Calculations on NiCuKF6 [No. 216] with r²SCAN+U yield a magnetic moment of 0.0 μ_B/atom.